Calculated properties

We ran rev-vdW-DF2 on PCl3 adsorbed on the clean TiN(100) surface (coverage 0.86 per nm², reacted: split into PCl2 (on Ti) and Cl (on Ti), 1 P-Cl bond opened) (remark: the same calculation in r2SCAN+rVV10 missed its lab check) and found that its adsorption energy with surface reaction, referenced to the gas-phase molecule (exothermic negative) is -2.95 eV.
When rutile TiO2 with 1 Be for Ti and 1 O vacancy in 16 formula units (lowest arrangement found, stress-free, space group P1, the ideal rutile cell's axes a ≤ b, single domain at 0 K and fixed strain) is calculated with LDA (remark: the same calculation in r2SCAN+rVV10 missed its lab check; the rutile cell is partly reconstructed; the rutile cell can't hold a distortion that may lower it; the cell is polar, so this may be a frozen ferroelectric's response; undoped rutile TiO2 comes out much too soft), the effective dielectric constant along the c axis over a ±1 MV/cm field range is 147, the induced dipole moment per unit volume at 1 MV/cm along +c or −c, whichever is dielectrically stiffer is 11.91 μC/cm², the dielectric energy density at 1 MV/cm along the stiffer of the ±c directions is 5.50 J/cm³, the induced polarization at 1 MV/cm in the softer direction along the c axis is 13.85 μC/cm² and the c-axis energy storage density (ESD) at 1 MV/cm for the softer polarity is 6.50 J/cm³.
We ran optB88-vdW//rev-vdW-DF2 on *CH3CHOH → *CH3CHO + *H over Ru(0001) (remark: the same calculation in rev-vdW-DF2 missed its lab check) and found that its activation energy from the adsorbed reactant is 0.76 eV.
We ran HSE06-D3(BJ)//r²SCAN+rVV10 on the etch step (*O)2Si(OH)2 + HF(g) + HF(g) → (*O)SiF(OH)2 + *OH + HF(g) (HF breaking the Si-O back bond, with a second HF as the proton's relay) on α-quartz SiO2(0001) with 9.7 geminal silanols per nm² (1.44 nm² cell) (remark: not checked against measurements) and found that its E_ads of both molecules together before reaction (negative if bound) is -1.11 eV, its reaction energy at infinite separation of both reactants and products is 0.51 eV, its best-site net reaction energy including product desorption, relative to the separated reactants is -0.12 eV and its energy change from the separated reactants to the products as adsorbed, desorption not included is 0.13 eV.